At the hybrid DFT (HSE06) level, Mn3IrN [P-4m2] shows a net magnetic moment of 0.00 μB/atom.

According to DFT (LDA), V3AlC2 [P6_3/mmc] (on the lattice of Mo3AlC2) has a density of states within about 0.4 eV of the Fermi level of 0.716 states/eV per atom.

At the DFT-PBE level, InGa3O6 [Cm] shows a mean electron effective mass of 0.20 m_e.

At the PW91 level, a sheet of CaI2 (calcium iodide) shows an ionization energy of 6.79 eV.

At the DFT-PBEsol level, KLaH2 [P-3m1] shows a mean Fermi velocity of 2.781 10⁵ m/s.

At the DFT-PBE level, a sheet of Sb2S3 (antimony trisulfide) (+1% biaxial strain in its plane) shows a mean distance to the nearest neighbour of 2.499 Å, a height between the outermost atoms of 6.650 Å, a shortest distance from Sb to its first shell of neighbours of 2.468 Å and a longest distance from Sb to its first shell of neighbours of 2.862 Å.

According to DFT (LDA), L10 MnGa [P4/mmm] has a net magnetic moment of 1.26 μB/atom.

According to PET-MAD-S 1.6 (machine-learned potential), Ca2PCl [P3m1] has a lowest optical phonon at the zone centre (negative if imaginary) of 99.25 cm⁻¹.

According to HSE06@PBE, CsKHfF6 [P3m1] (on the lattice of CsRbHfF6) has a theoretical band gap of 9.42 eV.

According to DFT-PBE, In5AlN3Sb3 [Pm] has a density of 5.622 g/cm³, a mean distance to the nearest neighbour of 2.292 Å, a lattice constant a of 8.157 Å, a lattice constant b of 3.365 Å, a lattice constant c of 10.85 Å and a β of the conventional cell of 91.28 °.

At the HSE06@PBE level, a sheet of Sb2Te3 shows an electron affinity of 4.16 eV.

At the HSE06@PBE level, HgF2 (mercuric fluoride) [P4_2/mnm] shows a theoretical smallest direct gap of 3.217 eV.

At the DFT-PBEsol level, SrPbAsI [Pmm2] (at 1.5 GPa) shows a volume of 41.7 Å³/atom.

At the DFT-PBE level, a sheet of W2Se3S (+3% uniaxial strain along a shortest lattice vector) shows a transverse strain in the plane of -0.628 %.

According to SevenNet-l3i5 (machine-learned potential), RuMnO4 [Pmmm] has a bulk modulus of 165 GPa.

At the DFT-PBEsol level, HfZr2TiO8 [R-3m] shows a mean electron effective mass of 2.10 m_e.

At the DFT (LDA) level, RhAgCd2 [Fm-3m] (remark: without LO-TO splitting) shows a highest zone-center phonon frequency of 180 cm-1.

At the PBE0@PBE level, SnO [Pmn21] (+0.5% uniaxial strain along [001]) shows a theoretical band gap of 2.65 eV. In experiments on unstrained SnO (P4/nmm), the band gap is 0.7 eV.

At the LAK level, TiBrCl [Imma] (remark: doubtful: it includes the strain energy of another functional's geometry) shows a formation energy of -1.48 eV/atom.

At the DFT-PBE level, RuNiGe4 [R-3m] shows a formation energy of -0.12 eV/atom.

According to WC, MgCdZn2S4 [Amm2] (+3.6% biaxial strain in the (010) plane, other dimensions held) has a mean electron effective mass of 0.16 m_e.

At the DFT (r2SCAN) level, a sheet of VSe2 (vanadium diselenide) shows a net magnetic moment of 0.36 μB/atom.

According to DFT-PBEsol, Zr2TiN3 [P-3m1] has a volume of 11.0 Å³/atom.

At the WC level, LaYO3 (lanthanum yttrium oxide) [P3m1] (-1.2% biaxial strain in the (11-20) plane) shows a theoretical smallest direct gap of 4.306 eV.

According to DFT-PBEsol, La2F3Br3 [P-6] has a mean electron effective mass of 1.41 m_e.

At the LDA+SOC level, a sheet of Zr2S3Se (+0.8% biaxial strain in its plane) (remark: doubtful) shows a mean electron effective mass of 2.54 m_e.

According to DFT (LDA), SrFe2ZrO6 [P4/mmm] (at 16 GPa) has a density of states within about 0.2 eV of the Fermi level of 0.570 states/eV per atom, a spin polarisation near the Fermi level of -61.71 % and a largest spin moment on one atom of 1.245 μB.

At the MACE-MPA-0 (machine-learned potential) level, Mn3Cu3SbP2 [P-6] (remark: not the ground state) shows a formation energy of -0.08 eV/atom.

At the RPBE level, VWC [Pmn2_1] (+0.8% uniaxial strain along [100]) shows a density of states within about 0.2 eV of the Fermi level of 0.537 states/eV per atom.

At the PET-OMat-S (machine-learned potential) level, CdHgSe2 [P3m1] (+0.75% uniaxial strain along [1-100]) shows a volume of 30.5 Å³/atom.

According to MACE-MPA-0+D3(BJ) (machine-learned potential), Sc3GaN4 [Cmmm] has a bulk modulus of 219 GPa.

According to GFN1-xTB (tight binding), γ-CuBr [F-43m] has a hole mass (harmonic mean over directions) of 2.059 m_e. When CuBr (F-43m) is measured, the hole mass is 1.4 m_e (weighted average).